With DFT (r2SCAN), we obtain for interstitial Ir in H-free amorphous SiOC at 9% C (charge state +1, averaged over the lowest-energy site in each cell) (remark: this method missed its lab check; the glass is a bond-switching model) a nearest-neighbour distance from Ir of 2.06 angstrom.
Calculations on Re on Mo's site beside O on Te's site in free-standing monolayer 2H-MoTe2 with r²SCAN+rVV10+SOC (remark: such values missed their lab check) yield a (+/0) defect level above the top of the valence band of 0.39 eV, a (+/0) defect level below the bottom of the conduction band of 0.65 eV, a (+1/0) charge transition level relative to the vacuum level of -4.56 eV, a (0/−) defect level above the top of the valence band of 1.14 eV, a (0/−) defect level below the bottom of the conduction band of -0.10 eV and a (0/-1) charge transition level relative to the vacuum level of -3.80 eV.
Calculations on the reaction MoCp2* + H* → Mo(Cp)* + CpH* on Mo(111) with harmonic transition-state theory on rev-vdW-DF2 (remark: this method missed its lab check on barriers; an adsorbate's ring lies on the surface, and has nearly left its metal; the saddle is only one stage's, and another may be higher; DFT didn't follow the whole path) yield a log10 k_fwd (s⁻¹ per site, unit coverages) at 200 °C of -1.8, a log10 k_fwd (s⁻¹ per site, unit coverages) at 300 °C of 0.8 and a log10 k_fwd (s⁻¹ per site, unit coverages) at 400 °C of 2.6.
Calculations on SiH2Cl2(ad) → SiH2Cl(ad) + Cl(ad) on Ni/Si-terminated NiSi(111) precovered with CO at 8.6 × 10¹⁴ cm⁻² (cell cross-section 1.16 nm^2) with rev-vdW-DF2 (remark: this method missed its lab check on clean surfaces' barriers; the surface itself rearranges; the layer rearranges into a higher form than its reference, and a lower one may exist; the barrier may be too high, as the path starts above the reactants' lowest state) yield a reverse activation energy relative to the separately adsorbed products of 3.23 eV.
With LAK ΔSCF on r²SCAN geometries, we obtain for the amorphous phase of In-Ga-Zn-O with 2:1:2 cation stoichiometry (defectless) (remark: such values missed their lab check; a learned potential made the glass) a sample-minus-crystalline In2O3 shift in the mean O 1s − In 3d binding-energy difference, max over 7 quenched samples of 0.13 eV, a between-sample variability (1 s.d.) of the shift in the mean O 1s binding energy referenced to In 3d, for 7 quenched samples of 0.05 eV, a shift of the mean BE(O 1s) − BE(Zn 2p) versus crystalline ZnO, averaged over 7 quenched samples of -0.40 eV, a shift in mean EB(O 1s) − EB(Zn 2p) with respect to crystalline ZnO, lowest of 7 quenched samples of -0.48 eV, a sample-minus-crystalline ZnO shift in the mean O 1s − Zn 2p binding-energy difference, max over 7 quenched samples of -0.29 eV and a between-sample variability (1 s.d.) of the shift in the mean O 1s binding energy referenced to Zn 2p, for 7 quenched samples of 0.06 eV.
Calculations on a pair made of magnesium on a lattice site and silicon on a lattice site in cubic diamond (C) (charge -1, spin 1/2, about Cs symmetry, nucleus: Si with 4 C at 1.83 to 1.94 Å and 1 Mg at 2.22 Å, part of the defect, 1.94 Å from the atom with the most spin) with PBEsol on HSE06 geometries yield a ∫(ρ↑ − ρ↓) dV over the atom's Voronoi cell of 0.018 electrons.
With optB88-vdW//rev-vdW-DF2, we obtain for the reaction AlHF* → AlF* + H* on Al-terminated Ni2Al3(10-11) (remark: this method puts whole depositions too far uphill) a reaction energy with each species adsorbed separately of -0.22 eV.
With RPBE//rev-vdW-DF2, we obtain for the reaction HCl* → Cl* + H* on Si-terminated PtSi(011) (axes b < a < c) precovered with 6.3 Cl per nm² (1.58 nm² cell) (remark: not checked against measurements; the layer rearranges into a higher form than its reference, and a lower one may exist; the surface itself rearranges) a reaction energy with each species adsorbed separately of 0.52 eV.
With r²SCAN+rVV10, we obtain for an S atom (in COS; bonded to C, and to Hf of the surface) of reacted COS (turned into CHO2S (with OH from the slab, on Hf)) on monoclinic HfO2(-111) hydroxylated to 2.3 bridged and 2.3 terminal OH groups/nm² (at a coverage of 0.76/nm²) (remark: other products may be lower) a d(S–C) of 1.71 angstrom, a S–Hf(surf) bond length of 2.80 angstrom and a vertical offset Δz from the highest non-H atom of the pre-adsorption surface of 0.8 angstrom.
Calculations on the gas-phase reaction SiHCl3 + CH3CH2OH → SiHCl2OCH2CH3 + HCl with transition-state theory with Eckart tunneling on PBE0-D3(BJ)//ωB97X-D3(BJ) (remark: the same calculation in ωB97M-V missed its lab check on rates; part of the path wasn't followed, so the barrier may be higher) yield a common logarithm of the high-pressure limiting rate coefficient in cm³ molecule⁻¹ s⁻¹ at 100 °C of -20.8, a common logarithm of the high-pressure limiting rate coefficient in cm³ molecule⁻¹ s⁻¹ at 200 °C of -19.6, a common logarithm of the high-pressure limiting rate coefficient in cm³ molecule⁻¹ s⁻¹ at 300 °C of -18.8 and a common logarithm of the high-pressure limiting rate coefficient in cm³ molecule⁻¹ s⁻¹ at 400 °C of -18.2.
With HSE06-D3(BJ)//r²SCAN+rVV10, we obtain for the reaction Ca* + F* + Zn(C2H5)2(g) → Ca(C2H5)* + ZnF(C2H5)(g) at a top Ca atom (originally bonded to 7 F) on CaF2(111) (1.52 nm^2 surface supercell) (remark: not checked against measurements) a reaction energy of the ligand's uptake of 1.97 eV.
With HSE06 on r²SCAN geometries, we obtain for an O atom (bonded to 2 In and 1 Ga; 3.18 Å from the defect) at an O vacancy with one H 3.7 Å away (charge -1; as H on metal; the missing O was bonded to 1 In, 1 Ga and 1 Zn; the metals nearest to the vacant site are In at 2.2 Å, In at 2.6 Å, Ga at 3.3 Å, Zn at 3.6 Å and Ga at 3.8 Å) in amorphous In-Ga-Zn oxide (In:Ga:Zn = 2:1:1) (remark: such values missed their lab check; a learned potential made the glass; it may ionize in a larger cell; metals trap two of the electrons, and in HSE06 such forms are almost never as stable as charge +1; includes a lasting rearrangement of the glass) a C_Q(¹⁷O) of 4.79 MHz.
Calculations on He migration by the interstitial mechanism in TaN (space group P-62m) with PBEsol on rescaled r²SCAN geometries (remark: not checked against measurements) yield an Em along [001] (no ZPE) of 0.14 eV and a diffusion barrier along [001] with r2SCAN zero-point correction of 0.09 eV.
Calculations on a pair made of substitutional gallium on the silicon site and substitutional titanium on the silicon site in 4H-SiC (4H host, one h and one k site of the Si sublattice, 0 charge state, spin-1/2, near-Cs symmetry) with r²SCAN on HSE06 geometries (remark: probably depends on the cell's size) yield a sum of C atomic spin populations of 0.95 electrons, a sum of Ga atomic spin populations of 0.02 electrons, a sum of Si atomic spin populations of 0.03 electrons and a sum of Ti atomic spin populations of 0.00 electrons.
Calculations on a Ga atom (bonded to 4 O; 3.94 Å from the defect) at an O vacancy (charge 0; the missing O was bonded to 2 Ga and 1 Zn; nearest metals Ga at 1.6 Å, Zn at 1.7 Å, Ga at 2.8 Å, Zn at 3.0 Å and Ga at 3.2 Å) in amorphous ternary oxide containing gallium and zinc in a mole ratio of 1 to 1 with LAK on r²SCAN geometries (remark: such values missed their lab check; a learned potential made the glass) yield a gallium-71 quadrupolar coupling C_Q of 4.1 MHz.
With HSE06 on r²SCAN geometries, we obtain for an In atom (bonded to 6 O; 3.59 Å from the defect) at an O vacancy holding one H (charge -1; as H on metal; the missing O was bonded to 3 In and 1 Zn; nearest metals In at 1.9 Å, Zn at 2.2 Å, In at 2.3 Å, In at 2.5 Å and Ga at 3.2 Å) in amorphous phase of In-Ga-Zn-O with 4:1:1 cation stoichiometry (remark: such values missed their lab check, which had only other elements; a learned potential made the glass; it may ionize in a larger cell; metals trap two of the electrons, and in HSE06 such forms are almost never as stable as charge +1) a ¹¹⁵In NQCC (C_Q) of 205 MHz.